{"compound": "intermetallic BaPd3Sn", "space_group": "Imma", "method": "r²SCAN", "density of states at the Fermi level with spin-orbit coupling [per eV per atom]": 0.44}
{"compound": "intermetallic YPt6Ga4", "space_group": "P-6m2", "method": "r²SCAN", "density of states at the Fermi level with spin-orbit coupling [per eV per atom]": 0.41}
{"compound": "antiperovskite Fe3SnN", "space_group": "Pm-3m", "method": "r²SCAN", "density of states at the Fermi level with spin-orbit coupling [per eV per atom]": 0.59}
{"compound": "B1 N1 Ni1 Pa1", "space_group": "P4/nmm", "method": "r²SCAN", "density of states at the Fermi level with spin-orbit coupling [per eV per atom]": 0.33}